| crystal | system | functional | remark | result |
|---|---|---|---|---|
| interstitial H near the interface of amorphous Al2O3 on bixbyite In2O3(001) | 1.2 Å into the amorphous Al2O3 from interface 1, bonded to 1 O at charge +1, bonded to 2 In at charge -1 | TASK | one site in one model; its depth differs with its charge; the same calculation in HSE06 missed its lab check | effective correlation energy U (charge 0) -4.23 eV |
| near-interface As_Ga in the pseudomorphic In0.5Ga0.5As/InP(001) heterostructure | 8.1 Å into the In0.5Ga0.5As from interface 1, site bonded to 4 As | TASK | one site in one model; the same calculation in HSE06 missed its lab check | effective correlation energy U (charge +1) 0.32 eV |
| Si monovacancy in the vicinity of the Si0.75Ge0.25(001)/SiO2 interface with Si0.75Ge0.25 biaxially strained to the Si lattice parameter | 2.2 Å deep in Si0.75Ge0.25 from interface 1, site coordinated by 1 Ge and 3 Si | HISS | one site in one model; includes a wider rearrangement of the stack; the carrier is trapped on other atoms nearby; its rebonding leaves an atom further out short of a bond; not converged with the cell's size; the same calculation in HSE06 missed its lab check | effective correlation energy U (charge -1) 0.22 eV |
| N vacancy close to the SiO2/GaN interface for the two polar orientations of GaN | 3.2 Å deep in GaN from interface 2, the N-polar (000-1) face of GaN in contact with SiO2, 4-fold Ga coordinated | HISS | one site in one model; not converged with the cell's size; the same calculation in HSE06 missed its lab check | effective correlation energy U (charge +2) -0.11 eV; effective correlation energy U (charge +1) 2.36 eV |
| a regular O atom (as a self-trapping site) near the interface of amorphous HfO2 on amorphous InGaZn4O7 | 3.7 Å into the amorphous HfO2 from interface 1, at a site bonded to 2 Hf | HSE06 | one site in one model; this method missed its lab check | effective correlation energy U (charge +1) -0.07 eV |
| interstitial H near the interface of amorphous Al2O3 on SnO(001) | 0.0 Å into SnO off interface 1, relaxed to 1 O bond(s) at charge +1 and to 1 Sn bond(s) at charge -1 | TASK | one site in one model; includes a wider rearrangement of the stack; the H stays a proton, with its electrons on the stack's own atoms; the same calculation in HSE06 missed its lab check | effective correlation energy U (charge 0) -0.68 eV |
| O vacancy near the interface of monoclinic ZrO2 with its (001) face on amorphous SiO2 | site bonded to 3 Zr atoms, 1.8 Å on the monoclinic ZrO2 side of interface 2 | TASK | one site in one model; the same calculation in HSE06 missed its lab check | effective correlation energy U (charge 0) 0.95 eV; effective correlation energy U (charge -1) 0.02 eV |
| interstitial O near SiO2 on Si-strained Si0.5Ge0.5(001) | depth 0.1 Å in Si0.5Ge0.5 (interface 1), 2-fold Si coordination for q = 0, 2-fold for q = -2 | TASK | one site in one model; its rebonding leaves an atom further out short of a bond; the same calculation in HSE06 missed its lab check | effective correlation energy U (charge -1) -2.85 eV |
| Ga at the Si site near the Si3N4-on-GaN polar-face interfaces | 5.6 Å deep in a-Si3N4 on Ga-face GaN (0001), interface 1, 4 N neighbours | TASK | one site in one model; includes a wider rearrangement of the stack; involves a charge at which the stack's own anions bond to each other; its depth differs with its charge; the same calculation in HSE06 missed its lab check | effective correlation energy U (charge 0) 0.16 eV |
| nitrogen vacancy near the a-Al2O3/a-Si3N4 interface | within a-Si3N4, 5.2 Å beyond interface 2, first shell of 3 Si | HSE06 | one site in one model; this method missed its lab check | effective correlation energy U (charge +1) 2.23 eV; effective correlation energy U (charge 0) -0.35 eV; effective correlation energy U (charge -1) 1.11 eV |
| interstitial C near the interface of Si4O5N2 on Si(001) | 0.7 Å into the Si from interface 2, bonded to 1 H + 3 Si at charge +2, bonded to 3 Si at charge -2 | r2SCAN | one site in one model; includes a wider rearrangement of the stack; its rebonding leaves an atom further out short of a bond; not converged with the cell's size; the same calculation in HSE06 missed its lab check | effective correlation energy U (charge -1) 0.17 eV |
| interstitial H near the Si(111)/Si3N4 interface | bonded to 1 N (charge +1) or 1 Si (charge -1), 0.3 Å into Si from interface 1 | r2SCAN | one site in one model; its depth differs with its charge; the same calculation in HSE06 missed its lab check | effective correlation energy U (charge 0) -0.17 eV |